Computed values

vdW-DF-cx predicts that Nb3WO8 (Pm-3m) (+2.4% uniaxial strain along [111]) has a near-Fermi-level density of states (DOS, window half-width ≈ 0.4 eV) of 1.064 states/eV per atom, an energy relative to the unstrained structure of 2.343 meV/atom and a uniaxial stress (tension positive) of 3.839 GPa.

MACE-MPA-0 (machine-learned potential) gives BiHgOSe (C2, No. 5) (remark: doubtful) a bulk modulus B$_0$ of 26 GPa.

GGA-PBEsol gives CdPbSb$_2$ (I-42d, No. 122) (remark: without LO-TO splitting) a highest Γ-point phonon frequency of 161 cm⁻¹.

OFR2 predicts that Ge$_2$Ir$_3$Pd$_3$Si (Amm2, No. 38) has an atomic volume of 14.6 Å^3/atom.

HSE06 hybrid DFT predicts that Al$_3$As$_3$In$_4$P$_4$ (R3m, No. 160) has a calculated band gap of 1.55 eV.

r2SCAN meta-GGA gives ordered ZnS$_{0.5}$Se$_{0.5}$ (I-42d, No. 122) ((110) biaxial strain, ε = +0.5%) an energy relative to the unstrained structure of 0.447 meV/atom and a half-trace of the in-plane stress tensor (compression negative) of 0.675 GPa.

PET-OMat-S (machine-learned potential) predicts that ordered W$_{0.5}$Mo$_{0.5}$Pt (P4/mmm, No. 123) has an elastic stiffness coefficient c$_{44}$ of 174.2 GPa, an isotropic Poisson ratio (VRH) of 0.281, a longitudinal wave velocity of the polycrystalline aggregate of 5.030 km s⁻¹, a transverse wave speed c$_T$ in a polycrystalline solid of 2.774 km s⁻¹ and a θ$_D$^el of 369.3 K.

r2SCAN+D4 predicts that ordered Cs$_{0.5}$K$_{0.5}$H (R3m, No. 160) has an ε$_s$ of 7.4.

GGA-PBEsol predicts that CaHgNi$_4$ (F-43m, No. 216) has a bulk modulus B$_0$ of 136 GPa.

OFR2 predicts that ordered In$_{0.5}$Al$_{0.5}$N (P3m1, No. 156) (+1% biaxial strain in (11-20), no Poisson relaxation) has an energy relative to the unstrained structure of 3.899 meV/atom and a half-trace of the in-plane stress tensor (compression negative) of 3.909 GPa.

r2SCAN meta-GGA gives AlInO$_6$W (P312, No. 149) ((10-10) biaxial strain, ε = -1%) an ε$_s$ of 26.3.

SCAN gives FeRhSi$_2$ (P4/mmm, No. 123) a net magnetic moment μ of 0.29 μB/atom.

WC predicts that ordered Hg$_{0.25}$Zn$_{0.75}$S$_{0.5}$Se$_{0.5}$ (Amm2, No. 38) has an effective mass of electrons of 0.07 m_0.

BEEF-vdW predicts that TiVS4 (P2/m) (remark: doubtful: it relaxed to a cell whose proportions differ from the given one's by over 8%) has a net magnetic moment μ of 0.17 μB/atom.

PET-OMat-S (machine-learned potential) predicts that K$_2$PdSe$_2$ (Immm, No. 71) has an atomic volume of 28.0 Å^3/atom.

GGA-PBEsol gives N$_6$TiZn$_3$Zr$_2$ (C2/m, No. 12) a lowest Γ-point phonon frequency excluding acoustic modes (imaginary reported as negative) of -124.2 cm⁻¹.

GGA-PBEsol gives Cu2SiTe3 (Cm) an atomic volume of 25.4 Å^3/atom.

r2SCAN meta-GGA predicts that ordered Cd$_{0.25}$Zn$_{0.75}$S$_{0.5}$Se$_{0.5}$ (R3m, No. 160) (remark: without LO-TO splitting) has a highest Γ-point phonon frequency of 323 cm⁻¹.

optB88-vdW predicts that La2NiPtSi2 (Pc) (remark: doubtful: it includes the strain energy of another functional's geometry) has an E$_{form}$ of -0.95 eV atom⁻¹.

GGA-PBEsol gives Mg2Cu3Sb (R-3m) an elastic stiffness coefficient c$_{33}$ of 115.8 GPa, an elastic stiffness coefficient c$_{44}$ of 37.67 GPa, an isotropic Poisson ratio (VRH) of 0.318, a longitudinal wave velocity of the polycrystalline aggregate of 4.687 km s⁻¹, a transverse wave speed c$_T$ in a polycrystalline solid of 2.420 km s⁻¹ and a θ$_D$^el of 319.2 K.

r2SCAN meta-GGA gives vacancy-ordered double perovskite Br$_6$Cs$_2$Sn (Fm-3m, No. 225) a lattice parameter along the a axis of 10.98 Å, a volumetric mass density of 4.338 g/cm³ and a ⟨d$_{NN}$⟩ of 2.908 Å. In experiments on it, a = 10.79 Å (J1_1 (K2PtCl6 type), diffraction).

r2SCAN meta-GGA gives AgBa$_2$Cu$_3$O$_4$ (C2/m, No. 12) (+2% [010] uniaxial strain) a longest Ag–X distance (X = first-shell neighbor) of 2.087 Å and a mean transverse normal strain of -0.498 %.

PET-OMAD-S (machine-learned potential) predicts that GeLi$_2$S$_3$ (Imm2, No. 44) has a lowest Γ-point phonon frequency excluding acoustic modes (imaginary reported as negative) of 88.03 cm⁻¹.

PET-OMat-S (machine-learned potential) gives ordered Rb$_2$S$_{0.5}$Se$_{0.5}$ (P4/mmm, No. 123) a lowest Γ-point phonon frequency excluding acoustic modes (imaginary reported as negative) of 42.13 cm⁻¹.